Simulation summary

Si6Sn2CGe3 (Fmm2) was studied in MS-PBEl (remark: doubtful: it includes the strain energy of another functional's geometry), where its formation energy from the elements equals 0.29 eV/atom.

NbAg3 (P4/nmm, tetragonal) was studied in DFT (r2SCAN), where its mass density equals 9.742 g/cm3, its average nearest-neighbor distance equals 2.814 Å and its cell parameter a equals 3.423 Å.

Zr2BiSb (R3m) (-2.25% uniaxial strain along [0001], other dimensions held) was studied in DFT (r2SCAN), where its average nearest-neighbor distance equals 2.886 Å, its minimum distance from Zr to its nearest neighbors equals 2.836 Å and its maximum first-shell Zr–neighbour separation r_max equals 3.038 Å.

LaRu2SiAs (I4mm, tetragonal) (+1% biaxial strain in the (001) plane, other dimensions held) was studied in HISS, where its N(E) within ~0.2 eV of EF equals 0.308 states/eV per atom, its energy relative to the unstrained structure equals 4.548 meV atom⁻¹ and its ⟨σ∥⟩ (tension positive) equals 4.027 GPa.

YZrPtPd (F-43m, cubic) was studied in MACE-MPA-0 (machine-learned potential), where its lowest zone-center optical phonon frequency (negative if imaginary) equals 20.64 cm-1.

Ga2SeI4 (I4/mmm) was studied in optB88-vdW, where its harmonic mean of the directional hole effective masses equals 0.881 mₑ.

Cs5HF4 (C2/m) was studied in DFT (r2SCAN), where its static k value equals 8.6.

Within vdW-DF, trisodium orthovanadate (P-43m, cubic) is found to have a formation energy from the elements of -2.46 eV/atom. Measurements on Na3VO4 (phase not stated) find a formation enthalpy of -420 kcal/mol, or -2.28 eV/atom (298 K).

Nb3VO10 (Pm, monoclinic) was studied in r2SCAN+D3(BJ), where its ω_max(Γ) of the simulation cell equals 998.7 cm-1.

Within hybrid DFT (HSE06), MgHgZn2Te4 (P-4m2, tetragonal) is found to have a calculated energy band gap of 1.59 eV.

Nb4N2PAs (P-6m2, hexagonal) was studied in TM, where its N(E) within ~0.2 eV of EF equals 0.496 states/eV per atom.

YLuNi2Sb2 (P-4m2, tetragonal) (1 + 1 superlattice) was studied in DFT (r2SCAN), where its atomic volume equals 20.6 Å³ per atom.